crystal, functional, Hf-N distance in the transition state (breaking bond) [Å], magnitude of the transition state's imaginary frequency (rigid slab) [cm-1], net Bader charge on the adsorbate in the transition state [e], zero-point correction to the forward barrier [eV]
Hf(NH₂)F₄* → HfF₄* + NH₂* on Hf/N-terminated HfN(100), rev-vdW-DF2, 3.01, 204, -1.23, -0.02